Computed values

amorphous In-Ga oxide (In:Ga = 1:1), In atom (bonded to 5 O; 3.81 Å from the defect) at an O vacancy (charge +2; the missing O was bonded to 3 Ga; nearest metals Ga at 2.2 Å, Ga at 2.2 Å, Ga at 2.8 Å, Ga at 2.9 Å and Ga at 3.5 Å) by r2SCAN (remark: such values missed their lab check, which had only other elements; a learned potential made the glass; the sign means little, as η is near 1) -> ¹¹⁵In nuclear quadrupole coupling constant (C_Q) 228 MHz, asymmetry parameter η of the electric field gradient tensor 0.94
amorphous multicomponent oxide with In, Ga and Zn cations in a mole ratio of 10:1:1, In atom (bonded to 5 O; 2.88 Å from the defect) at an O vacancy (charge +2; the missing O was bonded to 2 In and 1 Zn; nearest metals Zn at 2.2 Å, In at 2.3 Å, In at 2.9 Å, Ga at 3.0 Å and In at 3.6 Å) by r2SCAN (remark: such values missed their lab check, which had only other elements; a learned potential made the glass) -> ¹¹⁵In nuclear quadrupole coupling constant (C_Q) 379 MHz, asymmetry parameter η of the electric field gradient tensor 0.45
amorphous multicomponent oxide with In, Ga and Zn cations in a mole ratio of 4:1:1, In atom (bonded to 6 O; 3.52 Å from the defect) at interstitial H (charge +1; as a hydroxyl; nearest metals Zn at 2.4 Å, Zn at 2.5 Å, In at 2.6 Å, Ga at 2.6 Å and Ga at 2.8 Å) by HSE06 on r2SCAN geometries (remark: such values missed their lab check, which had only other elements; a learned potential made the glass) -> ¹¹⁵In nuclear quadrupole coupling constant (C_Q) -107 MHz
amorphous ternary oxide containing indium and gallium in a mole ratio of 3 to 1, In atom (bonded to 4 O and 1 H; to 5 O without the defect; 1.97 Å from the defect) at an O vacancy holding one H (charge +1; as H on metal; the missing O was bonded to 3 In and 1 Ga; nearest metals In at 2.1 Å, In at 2.1 Å, Ga at 2.4 Å, In at 2.6 Å and In at 3.6 Å) by r2SCAN (remark: such values missed their lab check, which had only other elements; a learned potential made the glass) -> ¹¹⁵In nuclear quadrupole coupling constant (C_Q) -201 MHz, asymmetry parameter η of the electric field gradient tensor 0.77
amorphous ternary oxide containing indium and gallium in a mole ratio of 2 to 1, In atom (bonded to 6 O; 2.82 Å from the defect) at interstitial H (charge -1; as a hydroxyl; nearest metals Ga at 2.6 Å, In at 2.7 Å, In at 2.7 Å, In at 2.8 Å and Ga at 3.0 Å) by r2SCAN (remark: such values missed their lab check, which had only other elements; a learned potential made the glass; it may ionize in a larger cell; metals trap two of the electrons, and in HSE06 such forms are almost never as stable as charge +1) -> ¹¹⁵In nuclear quadrupole coupling constant (C_Q) 140 MHz, asymmetry parameter η of the electric field gradient tensor 0.27
a-In2O3, In atom (bonded to 6 O; 3.56 Å from the defect) at an O vacancy with one H 2.8 Å away (charge -1; as H on metal; the missing O was bonded to 4 In; the metals nearest to the vacant site are In at 1.8 Å, In at 2.1 Å, In at 2.1 Å, In at 2.6 Å and In at 3.7 Å) by r2SCAN (remark: such values missed their lab check, which had only other elements; a learned potential made the glass; it may ionize in a larger cell; metals trap two of the electrons, and in HSE06 such forms are almost never as stable as charge +1; the sign means little, as η is near 1) -> ¹¹⁵In nuclear quadrupole coupling constant (C_Q) 131 MHz, asymmetry parameter η of the electric field gradient tensor 0.95
amorphous multicomponent oxide with In, Ga and Zn cations in a mole ratio of 2:3:1, In atom (with a share of the trapped electrons; neighbours O at 2.05, 2.16, 2.27 and 2.29 Å; nearest metal Ga at 2.57 Å; 3.15 Å from the defect) at interstitial H (charge -1; as a hydroxyl; nearest metals Ga at 2.3 Å, Zn at 2.5 Å, Zn at 2.8 Å, Ga at 2.9 Å and In at 2.9 Å) by LAK on r2SCAN geometries (remark: such values missed their lab check, which had only other elements; a learned potential made the glass; it may ionize in a larger cell; metals trap two of the electrons, and in HSE06 such forms are almost never as stable as charge +1) -> ¹¹⁵In nuclear quadrupole coupling constant (C_Q) -408 MHz, asymmetry parameter η of the electric field gradient tensor 0.34
amorphous ternary oxide containing indium and zinc in a mole ratio of 5 to 1, In atom (bonded to 6 O at 2.10 to 2.29 Å) (the lower in coupling of 2 such), quenched structure 6, no defects by LAK on r2SCAN geometries (remark: such values missed their lab check, which had only other elements; a learned potential made the glass) -> ¹¹⁵In nuclear quadrupole coupling constant (C_Q) -146 MHz
amorphous phase of InGaZnO4 (3 K/ps quench), In atom (bonded to 5 O and 1 H; to 6 O without the defect; 2.17 Å from the defect) at an O vacancy holding one H (charge +1; as H on metal; the missing O was bonded to 1 In, 1 Ga and 1 Zn; nearest metals Ga at 1.9 Å, Zn at 1.9 Å, In at 2.2 Å, Ga at 3.5 Å and Ga at 3.5 Å) by HSE06 on r2SCAN geometries (remark: such values missed their lab check, which had only other elements; a learned potential made the glass) -> ¹¹⁵In nuclear quadrupole coupling constant (C_Q) 181 MHz
amorphous In-Ga-Zn oxide (In:Ga:Zn = 1:4:1), In atom (bonded to 5 O; 3.74 Å from the defect) at interstitial H (charge -1; as H on metal; nearest metals Ga at 1.6 Å, Zn at 2.4 Å, Ga at 2.8 Å, Zn at 2.9 Å and Ga at 3.0 Å) by HSE06 on r2SCAN geometries (remark: such values missed their lab check, which had only other elements; a learned potential made the glass; usually not the lowest form at this charge) -> ¹¹⁵In nuclear quadrupole coupling constant (C_Q) -286 MHz
amorphous multicomponent oxide with In, Ga and Zn cations in a mole ratio of 3:2:1, In atom (bonded to 6 O at 2.10 to 2.29 Å), quenched structure 3, no defects by LAK on r2SCAN geometries (remark: such values missed their lab check, which had only other elements; a learned potential made the glass) -> ¹¹⁵In nuclear quadrupole coupling constant (C_Q) -166 MHz
amorphous In-Zn oxide (In:Zn = 2:1), In atom (bonded to 5 O at 2.07 to 2.22 Å), defect-free, quenched sample 5 by r2SCAN with semicore states (remark: such values missed their lab check, which had only other elements; a learned potential made the glass; the sign means little, as η is near 1) -> ¹¹⁵In nuclear quadrupole coupling constant (C_Q) -105 MHz